First-principles data

Calculations on ordered W0.5Mo0.5B (No. 26) with DFT-r2SCAN yield a formation energy of -0.42 eV/atom.
With DFT-r2SCAN, we obtain for Zr6Zn23 (Fm-3m) a formation energy of -0.27 eV/atom.
With r2SCAN+rVV10, we obtain for Cl6HgIn2Np (No. 146) a formation energy of -1.44 eV/atom.
With r2SCAN+rVV10, we obtain for C13H10N2O4 (No. 7) a formation energy of -0.19 eV/atom.
Calculations on La2MgGa7 (P-4m2) with DFT-r2SCAN yield a formation energy of -0.56 eV/atom.
With r2SCAN+rVV10, we obtain for Be2Cl6Cu (No. 15) a formation energy of -1.36 eV/atom.
With r2SCAN+U+rVV10, we obtain for Cl4Cs2V (No. 139) a formation energy of -2.04 eV/atom.
With r2SCAN+rVV10, we obtain for BaSnS2 (Pmn21) a formation energy of -1.43 eV/atom.
With DFT-r2SCAN, we obtain for AtKO6Pt (No. 149) a formation energy of -0.68 eV/atom.
With DFT-r2SCAN, we obtain for Au7CuGa2Sb2 (No. 139) a formation energy of -0.03 eV/atom.
Calculations on Cu4Pd3Zr2 (No. 12) with DFT-r2SCAN yield a formation energy of -0.39 eV/atom.
With r2SCAN+rVV10, we obtain for AgCuTe3Zr (No. 12) a formation energy of -0.59 eV/atom.
With DFT-r2SCAN, we obtain for ReZr2 (No. 136) a formation energy of -0.13 eV/atom.
With DFT-r2SCAN, we obtain for YFeRhGe2 (I-4m2) a formation energy of -0.67 eV/atom.
Calculations on C10H3Cl6NO (No. 4) with r2SCAN+rVV10 yield a formation energy of -0.13 eV/atom.
Calculations on In2Rh4YZn (No. 123) with DFT-r2SCAN yield a formation energy of -0.66 eV/atom.